DFT results

According to r²SCAN, CoMnTa4 (I422) has a ΔH_f of -0.02 eV per atom.

According to r²SCAN, Si5C3 (R3m) has a ΔH_f of 0.21 eV per atom.

At the PET-MAD-S 1.6 (machine-learned potential) level, Zn5S3Se2 (R-3m) shows a ΔH_f of -0.64 eV per atom.

At the GGA-PBEsol level, Ga4P2AsSb (Pmm2) shows a ΔH_f of -0.26 eV per atom.